Simulation summary

At the r2SCAN+rVV10 level, one CO molecule in amorphous SiOCN containing 11 atomic percent hydrogen (modeled as Si$_{40}$O$_{40}$N$_{18}$C$_{10}$H$_{14}$) (at one cell's bottleneck, in a ring of 8 Si, 2 C, 1 N and 5 O atoms, centred 1.94 Å from the nearest atom of the undisturbed glass, closest contact C to H 2.32 Å, at the transition state) (remark: the glass is a bond-switching model; for the intact gas, which may also react with the glass) shows a highest harmonic frequency of the guest (host atoms fixed) of 2110 cm-1, a 2nd highest guest harmonic frequency in the frozen-host approximation of 310 cm-1, a 3rd largest harmonic wavenumber of the guest species with the host immobilized of 280 cm-1, a 4th largest harmonic wavenumber of the guest species with the host immobilized of 190 cm-1 and a 5th largest harmonic wavenumber of the guest species with the host immobilized of 140 cm-1.